Simulation summary

We ran r2SCAN meta-GGA on SrAuAl4 in Cmcm and found that its width of the hyperbolic frequency range is 0.00 eV and its average interband ε₂ between 800 and 2500 nm is 40.
We ran r2SCAN meta-GGA on NTiV₂ in P4/nmm and found that its magnitude of e²qQ/h at the N site is 0.532 MHz and its max. NQR freq. (N) is 0.431 MHz.
We ran HSE06 hybrid DFT on AgCl₂SSb in Cmcm and found that its theoretical VBM–CBM gap is 1.7 eV.
When Bi₃GeLi₃Mg₅ in R3m is calculated with r2SCAN meta-GGA, the r²SCAN energy gap without spin-orbit interaction is 0.92 eV.
When Al₆Ge₄La₂Pt in R-3m is calculated with r2SCAN meta-GGA, the bare Drude plasma energy is 3.56 eV, the minimum principal-axis bare plasma energy ħω_p,min is 2.09 eV, the energy of the lowest-lying plasmon is 14.93 eV, the percentage of solar radiation absorbed by an opaque slab is 51 %, the VLT (10 nm film) is 26 % and the width of the hyperbolic frequency range is 0.11 eV.
We ran HSE06 hybrid DFT on defect chalcopyrite Al₂HgSe₄ in I-4 and found that its theoretical VBM–CBM gap is 2.4 eV.
When Sc₅Ta in Amm2 is calculated with r2SCAN meta-GGA, the cell volume per atom is 23 Å3/atom.
When Br₄CsInMn in P2₁/m is calculated with r2SCAN+U+rVV10, the antiferromagnetic ordering temperature is 2.3 K, the magnetic transition temperature from mean-field theory (MFT) is 4.6 K and the Weiss constant θ is -7.3 K.